Calculated properties

Within GGA-PBEsol, Na3Mn2BiO6 (#12) is found to have a net moment of 0.00 μB/atom.
MnFePdNi5 (Amm2) was studied in HSEsol, where its net moment equals 1.43 μB/atom.